DFT results

With PBEsol, we obtain for Ge2 Mo3 Si1 Ta3 (space group P6̄2m, no. 189) a density of states within about 0.2 eV of the Fermi level of 0.350 states/eV per atom, a shear modulus (Hill average) of 119.0 GPa, a Young's modulus (Hill average) of 305.8 GPa, an elastic constant C11 of 393.1 GPa, an elastic constant C12 of 166.5 GPa and an elastic constant C13 of 168.2 GPa.
Calculations on Sc4As3S (space group Cmmm) (-2% biaxial strain in the (001) plane) with LDA yield a density of states within about 0.2 eV of the Fermi level of 0.232 states/eV per atom, an energy relative to the unstrained cell of 10.51 meV/atom and a mean in-plane stress, positive in tension of -4.557 GPa.
With r2SCAN, we obtain for Ba2 Cu1 Mg1 (space group R3m, no. 160) a density of states within about 0.2 eV of the Fermi level of 0.854 states/eV per atom, a mean Fermi velocity of 3.748 10⁵ m/s, a Drude plasma energy (mean over directions) of 3.179 eV, a Drude plasma energy (in the basal plane) of 3.345 eV, a Drude plasma energy (along c) of 2.819 eV and a resistivity times mean free path, ρλ (mean over directions) of 22.44 10⁻¹⁶ Ω m².
Calculations on Ti6O (space group P-31m) (+1% uniaxial strain along [11-20]) with PBEsol yield a density of states within about 0.2 eV of the Fermi level of 0.758 states/eV per atom, an energy relative to the unstrained cell of 0.720 meV/atom and a uniaxial stress, positive in tension of 1.578 GPa.
Calculations on MgLu2RhO6 (space group R-3) with PBEsol+U yield a density of states within about 0.2 eV of the Fermi level of 0.547 states/eV per atom, a spin polarisation near the Fermi level of -49.12 % and a largest spin moment on one atom of 0.490 μB.
With r2SCAN, we obtain for Gd2 In1 (space group P6₃/mmc, no. 194) a density of states within about 0.2 eV of the Fermi level of 0.920 states/eV per atom, a spin polarisation near the Fermi level of 41.06 % and a largest spin moment on one atom of 7.667 μB.
Calculations on ZrTiGe2Si2 (space group C2) with PBEsol yield a density of states within about 0.2 eV of the Fermi level of 0.352 states/eV per atom, a shear modulus (Hill average) of 96.72 GPa, a Young's modulus (Hill average) of 233.9 GPa, a Drude plasma energy (mean over directions) of 5.170 eV, a resistivity times mean free path, ρλ (mean over directions) of 12.87 10⁻¹⁶ Ω m² and a Poisson's ratio (Hill average) of 0.209.
With vdW-DF3-opt1, we obtain for Al2 La1 Sc1 (space group Fm3̄m, no. 225) (same cell size and shape as LaScZn₂) a density of states within about 0.2 eV of the Fermi level of 0.394 states/eV per atom and a mean Fermi velocity of 4.301 10⁵ m/s.
Calculations on hexagonal Ti₃Sn with optB88-vdW yield a density of states within about 0.2 eV of the Fermi level of 1.143 states/eV per atom.
Calculations on C1 Nb1 (space group P6̄m2, no. 187) with GW (G0W0 from PBEsol) yield a density of states within about 0.2 eV of the Fermi level of 0.844 states/eV per atom and a mean Fermi velocity of 3.478 10⁵ m/s.
With LDA (VWN), we obtain for Se1 V2 (space group P4/nmm, no. 129) a density of states within about 0.2 eV of the Fermi level of 0.857 states/eV per atom.
With r2SCAN+SOC, we obtain for Mo2 N1 (space group R3̄m, no. 166) (at p = 8 GPa) a density of states within about 0.2 eV of the Fermi level of 0.524 states/eV per atom and a mean Fermi velocity of 4.155 10⁵ m/s.
Calculations on B2 Lu1 Rh1 Ru2 (space group Cmmm, no. 65) with MVS yield a density of states within about 0.2 eV of the Fermi level of 0.498 states/eV per atom.
Calculations on S1 Se1 Te2 Zr2 (space group P3m1, no. 156) (biaxially strained by -2% in the (0001) plane) with r2SCAN+rVV10 yield a density of states within about 0.2 eV of the Fermi level of 0.194 states/eV per atom, an energy relative to the unstrained cell of 7.926 meV/atom and a mean in-plane stress, positive in tension of -2.312 GPa.
Calculations on Co1 Fe1 Ni2 (space group P4/mmm, no. 123) (biaxially strained by -2% in the (001) plane) with HISS (remark: doubtful: it relaxed to a cell whose proportions differ from the given one's by over 8%) yield a density of states within about 0.2 eV of the Fermi level of 0.310 states/eV per atom, a spin polarisation near the Fermi level of -53.96 %, a largest spin moment on one atom of 3.418 μB, an energy relative to the unstrained cell of 4.136 meV/atom and a mean in-plane stress, positive in tension of -3.262 GPa.
Calculations on orthorhombic RuB₂ (+0.75% [001]/[100] shear strain) with mBEEF yield a density of states within about 0.2 eV of the Fermi level of 0.185 states/eV per atom, an energy relative to the unstrained cell of 0.155 meV/atom and a shear stress of 0.748 GPa.
With WC, we obtain for Al1 Ga6 La1 (space group P4/mmm, no. 123) (remark: doubtful: the k-mesh, or the interpolation on it, may be too coarse) a density of states within about 0.2 eV of the Fermi level of 0.382 states/eV per atom.
Calculations on C1 Hf2 N2 Zr1 (space group P3m1, no. 156) (+3% [112̄0] uniaxial strain) with PBEsol yield a density of states within about 0.2 eV of the Fermi level of 0.270 states/eV per atom, an energy relative to the unstrained cell of 13.41 meV/atom and a uniaxial stress, positive in tension of 11.94 GPa.
Calculations on Co1 Cu1 Ga2 Ni1 (space group P3m1, no. 156) with HSE06 yield a density of states within about 0.2 eV of the Fermi level of 0.403 states/eV per atom, a shear modulus (Hill average) of 50.31 GPa, a Young's modulus (Hill average) of 135.1 GPa, an elastic constant C11 of 227.4 GPa, an elastic constant C12 of 123.7 GPa and an elastic constant C13 of 77.66 GPa.
With r2SCAN+rVV10, we obtain for Cu5 Rh1 (space group P4/mmm, no. 123) a density of states within about 0.2 eV of the Fermi level of 0.630 states/eV per atom.
With PBEsol, we obtain for Cr3Si-type V₃Pt (-0.75% [110] uniaxial strain) a density of states within about 0.2 eV of the Fermi level of 1.415 states/eV per atom, an energy relative to the unstrained cell of 0.585 meV/atom and a uniaxial stress, positive in tension of -1.948 GPa.
Calculations on Zr4GeSi (space group I422) with PBEsol yield a density of states within about 0.2 eV of the Fermi level of 0.509 states/eV per atom, a shear modulus (Hill average) of 91.24 GPa, a Young's modulus (Hill average) of 222.4 GPa, an elastic constant C11 of 232.0 GPa, an elastic constant C12 of 75.04 GPa and an elastic constant C13 of 82.48 GPa.
Calculations on Al2 C2 V3 W1 (space group P3m1, no. 156) with r2SCAN+SOC yield a density of states within about 0.2 eV of the Fermi level of 0.531 states/eV per atom.
With PBEsol, we obtain for Pt2Mo-type MoNi₂ (space group Immm, no. 71) (biaxially strained by -1.5% in the (001) plane) a density of states within about 0.2 eV of the Fermi level of 0.694 states/eV per atom, a mean Fermi velocity of 3.814 10⁵ m/s, an energy relative to the unstrained cell of 7.999 meV/atom and a mean in-plane stress, positive in tension of -7.276 GPa.